Computed values

AlRu (space group Pm-3m), Ni randomly substituted for Ru, concentration 24% on the ruthenium sublattice, 11.8 per 100 sites overall / LDA on PBEsol geometries / N(E<sub>F</sub>): 0.56 states/(eV atom)